First-principles data

compound & system & theory & remark & result \\
\hline
Si-N bond breaking by H$_{2}$F$_{3}$⁻(aq) in SiCN modeled as a Si(CH$_{2}$SiH$_{3}$)(OH)$_{2}$-NHSiH$_{3}$ cluster & plus 3 explicit H2O, etchant conc. 1 M, proceeding associatively & ωB97M-V/C-PCM//B3LYP-D4 & this method missed its lab check; in ωB97M-V/SMD it lies below a neighboring minimum, so is no barrier from that side & G(TS2) − G(separated reactants) for the Si–N bond-breaking step at 25 °C 10.3 kJ mol⁻¹ \\
β-Si$_{3}$N$_{4}$(0001) (6.0 NH$_{2}$/nm², 6.0 NH/nm²) & C atom (in a molecule with no bond to the surface; bonded to H, 2 C and Ru; one of 8 alike) of intact adsorbed Ru(EtCp)2, surface coverage 0.67 nm⁻² & r2SCAN+rVV10 & - & bond distance R(C–H) 1.08 Å; C-C bond distance 1.43 Å; bond distance R(C–Ru) 2.18 Å; z − z(top heavy atom of the adsorbate-free surface) 4.7 Å \\
amorphous InGaO_x (In/Ga = 2/1) & O atom (bonded to 1 In and 2 Ga; 2.73 Å from the defect) at an O vacancy (charge +2; the missing O was bonded to 2 In and 2 Ga; nearest metals Ga at 2.3 Å, Ga at 2.3 Å, In at 2.4 Å, In at 2.4 Å and In at 3.6 Å) & DFT (r2SCAN) & such values missed their lab check; a learned potential made the glass & electric quadrupole coupling constant C_Q of the O-17 nucleus 4.46 MHz; EFG tensor asymmetry 0.80 \\
perovskite CaTiO3 with 1 Cd for Ca in 8 formula units & stress-free, space group Pm, pseudocubic axes a ≤ b ≤ c & PBEsol on r2SCAN+rVV10 geometries & this method missed its lab check & high-frequency dielectric constant along a 6.35; ε$_{∞}$ (E ∥ b) 6.36; optical permittivity ε$_{∞}$ along c 6.20 \\